First-principles data

Cl1 O6 Sb3 Te1 (Cm) by r2SCAN+D3 → mass per unit volume 4.19 g/cc, energy relative to competing phases 69 meV per atom
KCoF4 (P4/mbm) by r2SCAN+U → mass per unit volume 3.34 g/cc, energy relative to competing phases 32 meV per atom
Al2 Co3 Zn1 (P-3m1) by r2SCAN meta-GGA → mass per unit volume 7.26 g/cc, energy relative to competing phases 56 meV per atom, E<sub>coh</sub> 4.12 eV per atom, density of states at the Fermi level 0.26 per eV per atom
Sc4N2S3 (Pnna) by r2SCAN meta-GGA → mass per unit volume 3.27 g/cc, energy relative to competing phases 109 meV per atom, E<sub>coh</sub> 5.92 eV per atom
Au1 Cs2 Cu1 I6 (I4/mmm) by r2SCAN+rVV10 → mass per unit volume 5.45 g/cc, energy relative to competing phases -2 meV per atom, E<sub>coh</sub> 2.63 eV per atom
K2 Pt1 Te2 (Immm) by DFT (PBE) → mass per unit volume 5.21 g/cc, energy relative to competing phases -34 meV per atom, E<sub>coh</sub> 3.24 eV per atom
Fe1 H1 O4 V1 (Pmn2<sub>1</sub>) by r2SCAN+U → mass per unit volume 4.17 g/cc, energy relative to competing phases 41 meV per atom
Al1 Mn4 (P4<sub>1</sub>2<sub>1</sub>2) by r2SCAN meta-GGA → mass per unit volume 5.99 g/cc, E<sub>coh</sub> 3.45 eV per atom, density of states at the Fermi level 0.52 per eV per atom
thallous perrhenate (I4<sub>1</sub>/a) by r2SCAN+rVV10 → mass per unit volume 7.18 g/cc, E<sub>coh</sub> 5.28 eV per atom; vs expt.: TlReO4 (phase not stated): density = 6.89 g/cm³
Cr1 K1 O6 Ti2 (C2/m) by r2SCAN+U → mass per unit volume 3.72 g/cc
Zr2Zn (I4/mmm) by r2SCAN meta-GGA → mass per unit volume 6.72 g/cc, energy relative to competing phases 18 meV per atom, E<sub>coh</sub> 4.48 eV per atom, density of states at the Fermi level 0.94 per eV per atom
Cl1 O3 Sr2 V1 (Pmmn) by r2SCAN+U+rVV10 → mass per unit volume 4.69 g/cc